Calculations on holes in Mg2InPN4 (Pmn21) with r2SCAN + spin-orbit coupling yield a peak relaxation-time-normalized power factor at 300 K of 14 ×10¹⁰ W/(m K² s), a peak relaxation-time-normalized power factor at 600 K of 24 ×10¹⁰ W/(m K² s) and a peak relaxation-time-normalized power factor at 900 K of 32 ×10¹⁰ W/(m K² s).